DFT results

Ti on Si's site with added H near the interface of nitrided SiO2 on the polar faces of 4H-SiC (3.1 Å into the 4H-SiC from interface 1, the Si face, (0001), of 4H-SiC against nitrided SiO2) was studied in HSE06 (remark: one site in one model; a metastable level; its depth differs with its charge; not checked against measurements), where its ε(+1/0) − E_VBM, 4H-SiC equals 1.61 eV and its ε(0/-1) − E_VBM, 4H-SiC equals 1.30 eV.